ErOsSi (Pnma, orthorhombic), pair: Os Si | PET-OMat scaled to r²SCAN, in a cluster expansion on structures that the potential relaxed and DFT didn't (remark: or higher) | disordering temperature by a learned potential's cluster expansion, scaled to DFT: 4000 K | temperature of full disorder by a learned potential's cluster expansion, scaled to DFT: 4000 K